{"formula": "ScSi (scandium monosilicide)", "sg": "#63", "case": "(010) facet, outer planes as cut: Si/Sc/Sc/Si at depths of 0.0/0.6/2.8/3.3 Å, axes: 4.0 × 9.9 × 3.7 Å", "xc": "rev-vdW-DF2", "remark": "not checked against measurements", "E_surf [J/m²]": 1.8}
{"formula": "amorphous SiO2 surface with an OH density of 4.1 nm⁻²", "case": "reaction Mo(cht)(CO)3 → Mo(cht)(CO)2* + CO (Mo(cht)(CO)3 = tricarbonyl(cycloheptatriene)molybdenum), in-plane cell area 1.45 nm², pressure of the gas 10 Pa", "xc": "transition-state theory on HSE06-D3(BJ)//r²SCAN+rVV10", "remark": "r2SCAN+rVV10 missed its lab check on sticking probabilities; one patch of a glass that a learned potential made; the slab has a lower form", "Arrhenius Ea of the reaction from the adsorbed state at 250 °C [eV]": 1.81, "log k (base 10, k in s⁻¹) for the surface reaction from the adsorbed state at 250 °C": -3.4, "log kb (base 10, backward reaction, s⁻¹) at 250 °C": 9.9, "log10 of the probability of reaction per gas-surface collision at 250 °C": -11.4}